DFT results

We ran HSE06 on Sc₄Al₃ (P6/mmm, hexagonal) and found that its average volume per atom is 20.4 Å^3/atom. When Sr₂OsH₆ (Fm-3m, cubic) is calculated with LDA, the average volume per atom is 11.6 Å^3/atom.